Calculated properties

With r2SCAN, we obtain for ZrIrGa (P-62m) a computed band gap Eg of 0.00 eV. With HSE06, we obtain for tetragonal AuY5Se4 (I4/m) a computed band gap Eg of 0.00 eV.